r2SCAN+rVV10 run on α-cristobalite SiO2(101) with 4.9 single silanols per nm², band of the antisymmetric C-H stretch of CH3 bonded to Si (6 modes per cell) at the reacting site before the step O-SiMe3* + SiH(NMe2)3 → O-SiH(NMe2)2* + SiMe3(NMe2) (earlier: SiMe3(NMe2) binds at O-H and loses NMe2 as HNMe2), 1.6 nm² cell (remark: such values missed their lab check in r2SCAN+rVV10) finished: lowest harmonic frequency in the band = 3089 1/cm, max. harmonic freq. in the band = 3098 1/cm, harmonic frequency (E ⊥ surface) = 3097 1/cm, harmonic IR band position for light polarized parallel to the surface = 3091 1/cm
r2SCAN+rVV10 run on Ru(0001), with a quarter layer of O in hcp hollows (2×2), band of the rock of CH3 bonded to N (mixed with the antisymmetric N-C stretch of CH3 bonded to N; the 2nd highest in wavenumber of 3 such; 12 modes per cell) at the reacting site after the step Hf(NMe2)4 → Hf(NMe2)3* + NMe2*, 1.0 nm² cell (remark: such values missed their lab check in r2SCAN+rVV10; the product may have lower forms) finished: lowest harmonic frequency in the band = 1068 1/cm, max. harmonic freq. in the band = 1153 1/cm